{"formula": "AlN (0001) bearing three F atoms for each four Al atoms of the top layer", "case": "recoil ejection of AlF from the surface, kick along the outward surface normal applied to AlF as a unit, bridging ligands included, 3 Al-N, 1 Al-F and 1 F-Al surface bonds, Al 1.69 Å beneath the topmost atom, 1.00 nm² supercell, T = 0 K", "xc": "r2SCAN meta-GGA", "mean length of its Al-N bonds to the surface before the kick [Å]": 1.92, "length of the Al-F bond anchoring it to the surface prior to recoil [Å]": 2.12, "length of the F-Al bond anchoring it to the surface prior to recoil [Å]": 1.85, "Al-F interatomic distance within the group, before the kick [Å]": 2.12, "Q_Bader(group) before recoil [e]": 1.54, "Bader charge on the kicked Al atom before the kick [e]": 2.44}